First-principles data

Crystal	Space group	System	Method	Theoretical band gap [eV]
Bi8O8Te3S	P4/mmm	+3% shear strain between [110] and [001]	HSE06	0.28
Mo3TiS6Te2	No. 156	-	HSE06+D3(BJ)	0.00